Simulation summary

Compound	Space group	System	Theory	Remark	A_iso(¹⁷⁷Hf) [MHz]	¹⁷⁷Hf anisotropic hyperfine parameter b (A∥ = a + 2b) [MHz]
monoclinic hafnium(IV) oxide	P21/c	C incorporated on the O sublattice neighboring Lu incorporated on the Hf sublattice (C_{O}–Lu_{Hf}), charge +2, spin 1/2, on the O site with 3 Hf at a mean 2.08 Å, about C1 symmetry, nucleus: Hf with 7 O at 2.08 to 2.20 Å, 2.91 Å from the atom with the most spin	r2SCAN on HSE06 geometries	the isotropic part lacks core polarization	19.8	2.00
ordered Hf0.5Zr0.5O2	Pc	Al incorporated on the Zr sublattice neighboring Sc incorporated on the Hf sublattice (Al_{Zr}–Sc_{Hf}), polar orthorhombic phase, Hf and Zr in alternate (001) planes, charge -1, spin 1/2, about C1 symmetry, nucleus: Hf with 7 O at 2.02 to 2.28 Å, 3.22 Å from the atom with the most spin	r2SCAN on HSE06 geometries	this charge is never the stable one; the isotropic part lacks core polarization	-2.37	0.07